Simulation summary

We ran MACE-MPA-0 (machine-learned potential) on Pb3ZnSeTe3 (Cm) and found that its bulk modulus is 17 GPa.
When La2AsBi (R-3m) is calculated with MACE-MPA-0 (machine-learned potential), the bulk modulus is 51 GPa.